Computed values

Within PBE, the neutral point defect V_Sc in ScAgO₂ [P6₃/mmc] (32-atom cell, from the pure elements) is found to have a formation energy of 12.20 eV. The neutral point defect V_Nb in anti-NiAs-type niobium(III) nitride (36-atom cell, Nb-rich) was studied in r2SCAN, where its formation energy equals 2.37 eV. Within SevenNet-l3i5+D3(BJ) (machine-learned potential), the neutral point defect V_K in orthorhombic potassium metaniobate (30-atom cell, from the pure elements) is found to have a formation energy of 4.69 eV. Within WC, the neutral point defect V_Ga in D019 Ti₃Ga (24-atom cell, Ti-rich) (remark: doubtful: it includes the strain energy of another functional's geometry) is found to have a formation energy of 2.78 eV. Within optB88-vdW, the neutral point defect V_Ga in GaNbS₂Se₂ [Pm] (24-atom cell, from the pure elements) (remark: doubtful: it includes the strain energy of another functional's geometry) is found to have a formation energy of 2.33 eV. A neutral Si-on-Ge antisite in Y2GeSiO7 [Cm] (55-atom cell, from the pure elements) was studied in AM05 (remark: doubtful: it includes the strain energy of another functional's geometry), where its formation energy equals -3.78 eV. The neutral point defect V_Nb in NbMoN₂ [P6̄m2] (36-atom cell, from the pure elements) was studied in PBEsol, where its formation energy equals 0.66 eV. A neutral Ge vacancy (site 2 of 9) in SnGe9 [Cm] (30-atom cell, Sn-rich) was studied in PET-OMat-S (machine-learned potential), where its formation energy equals 1.44 eV. Within PET-OMAD-S (machine-learned potential), a neutral H interstitial in NbW2 [I4/mmm] (under -1.6% of biaxial strain in the (001) plane, 27-atom cell, Nb-rich) is found to have a formation energy of 0.11 eV. Within PET-OMat-S (machine-learned potential), the neutral point defect V_Ir in IrCoCu₂Al₄ [Cmm2] (32-atom cell, from the pure elements) is found to have a formation energy of 3.12 eV. Within LDA, a neutral O vacancy (site 4 of 4) in Ta3NbN4O4 [Cm] (36-atom cell, from the pure elements) (remark: doubtful: it includes the strain energy of another functional's geometry) is found to have a formation energy of 6.52 eV. Within PBE, the neutral point defect Hᵢ in Li₅SbO₅ [C2/m] (44-atom cell, from the pure elements) (remark: doubtful: it includes the strain energy of another functional's geometry) is found to have a formation energy of 1.85 eV.